- Pb4GeTe5 (space group I4/mmm, No. 139): GFN1-xTB (tight binding) C44 13.39 GPa, ν_VRH 0.294, speed of sound (longitudinal, polycrystalline) 4.127 km s⁻¹, isotropic aggregate VS 2.228 km s⁻¹, Debye characteristic temperature from elastic data 242.7 K